Simulation summary

Formula & Symmetry & Functional & Refractive index at long wavelengths & Electronic permittivity & Refractive index at 589 nm & Onset of direct absorption at 1 per μm [eV] & Computed onset above band gap [eV] & Onset of direct absorption at 10 per μm [eV] \\
\hline
LiGdAuAl & F-43m & r2SCAN shifted to the HSE06 gap & 4.75 & 22.5 & 4.11 & 0.93 & 0.50 & 1.24 \\